At the r2SCAN+rVV10 level, glassy Si0.52B0.24Zn0.24Ox (remark: a learned potential made the glass) shows a density of 2.622 g/cc, an elastic modulus of 47.9 GPa, a mean number of nearest neighbours around a cation of 3.73, a mean bond distance of 1.655 Å and an energy of formation of -2.59 eV/atom.

At the r2SCAN+rVV10 level, glassy Si0.5B0.22K0.2P0.08Ox (remark: a learned potential made the glass) shows a density of 2.191 g/cc, an elastic modulus of 39.5 GPa, a mean number of nearest neighbours around a cation of 4.32, a mean bond distance of 1.947 Å and an energy of formation of -2.75 eV/atom.

At the DFT (r2SCAN) level, melt-quenched amorphous Fe–B–P–C (70 at.% Fe, 6 at.% B, 17 at.% P and 7 at.% C) (remark: a learned potential made the glass) shows a density of 6.963 g/cc, a mean coordination of 11.5, a mean bond distance of 2.479 Å and an energy of formation of -0.0256 eV/atom.

At the r2SCAN+rVV10 level, amorphous Ge16Sb9Se50Te25 (remark: a learned potential made the glass) shows a density of 4.814 g/cc, an elastic modulus of 15.2 GPa, a mean coordination of 2.44, a mean bond distance of 2.524 Å and an energy of formation of -0.0994 eV/atom.

At the r2SCAN+rVV10 level, glassy La0.5Hf0.38Bi0.12Ox (remark: a learned potential made the glass) shows a density of 7.636 g/cc, an elastic modulus of 93.0 GPa, a mean number of nearest neighbours around a cation of 6.27, a mean bond distance of 2.320 Å and an energy of formation of -3.47 eV/atom.

At the r2SCAN+rVV10 level, glassy La0.54Nb0.36Ti0.1Ox (remark: a learned potential made the glass) shows a density of 5.518 g/cc, an elastic modulus of 81.5 GPa, a mean number of nearest neighbours around a cation of 6.54, a mean bond distance of 2.285 Å and an energy of formation of -3.43 eV/atom.

According to r2SCAN+rVV10, amorphous B58Na18Si18Zn6 oxide (remark: a learned potential made the glass) has a density of 2.337 g/cc, a mean number of nearest neighbours around a cation of 3.83, a mean bond distance of 1.759 Å and an energy of formation of -2.54 eV/atom.

According to r2SCAN+rVV10, glassy Si-Y-O-N (cation ratio Si:Y = 95:5, N/(N+O) = 0.37) (remark: a learned potential made the glass) has a density of 2.806 g/cc, an elastic modulus of 136 GPa, a mean number of nearest neighbours around a cation of 4.10, a mean bond distance of 1.726 Å and an energy of formation of -2.21 eV/atom.